Simulation summary

Co2Pt2NiAl (space group P4mm) by PET-OMat-S (machine-learned potential) (remark: without LO-TO splitting) => top zone-centre optical mode 319 cm^-1
AgZn2AlSe4 (space group I-42m) by SevenNet-l3i5 (machine-learned potential) (remark: without LO-TO splitting) => top zone-centre optical mode 339 cm^-1
PdCu2Sn2 (space group P-6m2) by PBEsol (remark: without LO-TO splitting) => top zone-centre optical mode 231 cm^-1
Ta3Mo2Fe (space group P4/mmm) by PET-OMat-S (machine-learned potential) (remark: without LO-TO splitting) => top zone-centre optical mode 238 cm^-1